[r²SCAN] Y2Au2Sn (space group P4/mbm): bulk modulus K = 91 GPa
[r²SCAN] rocksalt DyP: bulk modulus K = 92 GPa
[r²SCAN] Li2SnTeO6 (space group Pnn2): bulk modulus K = 111 GPa
[r²SCAN] MgV2Rh3 (space group P4/mmm): bulk modulus K = 176 GPa